Calculations on orthorhombic TiRu$_{5}$ (Cmmm) with DFT (r2SCAN) yield a density of states within about 0.2 eV of the Fermi level of 0.991 states/eV per atom.